First-principles data

1. PdCuOSe (space group P4/nmm): r²SCAN electrons per atom (filled shells, Cu 3d) 9.7, band centre from the Fermi level (filled shells, Cu 3d) -2.03 eV, electrons per atom (filled shells, Pd 4d) 9.3, band centre from the Fermi level (filled shells, Pd 4d) -3.13 eV, electrons per atom (filled shells, O 2p) 4.8, band centre from the Fermi level (filled shells, O 2p) -4.14 eV
2. C7H6N4O2 (space group P21/c): HSE06 theoretical band gap 3.35 eV
3. Zn3CaRb4F12 (space group Im-3m): r²SCAN field gradient Vzz (Rb) 2.90 ×10²¹ V/m², field gradient's asymmetry (Rb) 0.00, quadrupole coupling size (Rb) 9.36 MHz, highest NQR line (Rb) 4.68 MHz, field gradient Vzz (Ca) 0.00 ×10²¹ V/m², field gradient Vzz (Zn) -3.26 ×10²¹ V/m²
4. BaCrAs2O8 (space group C2/m): r2SCAN+U nearest neighbours (As–O) 1.66 Å, nearest neighbours (Cr–O) 1.84 Å, nearest neighbours (Ba–O) 2.74 Å
5. Al5FeTi (space group P4/mmm): r²SCAN interband ε2 (3 eV) 15, interband ε2 (5 eV) 14
6. Al3Pd2RhHf3 (space group P-62m): r²SCAN quadrupole coupling size (Al) 1.88 MHz, highest NQR line (Al) 0.564 MHz
7. alpha-ErLiO2: r²SCAN shear modulus 60.6 GPa, Young's modulus 154 GPa, Poisson ratio 0.27, density 6.98 g/cm³, hydrostatic bulk modulus 92.8 GPa, universal anisotropy index 1.6
8. ZnAg2Br2Cl2 (space group Pmn2_1): r2SCAN+SOC valence spin splitting 6 meV, valence spin splitting coefficient α 0.08 eV Å, conduction spin splitting 0.00 meV
9. Ca4Ni4Ge3 (space group Cmcm): r²SCAN mean Bader charge (Ca) 1.34 e, mean Bader charge (Ni) -0.60 e, mean Bader charge (Ge) -0.98 e
10. NbAu8Al2 (space group C2/m): r²SCAN quadrupole coupling size (Al) 6.41 MHz, highest NQR line (Al) 1.75 MHz
11. Ir6Co5Fe (space group P2/m): r²SCAN plasma frequency 4.47 eV, rms Fermi velocity 3.62 ×10⁵ m/s, resistivity times mean free path 10.1 ×10⁻¹⁶ Ω m², lowest plasma frequency 3.78 eV, highest plasma frequency 4.84 eV, resistivity times mean free path along best axis 8.65 ×10⁻¹⁶ Ω m²
12. Sn3InMg4Sr2 (space group P-4m2): r²SCAN states at the Fermi level 0.22 per eV per atom